Within DFT (LDA), Cu₂SeBr₂ in #47 is found to have an average volume per atom of 25.1 Å³ per atom.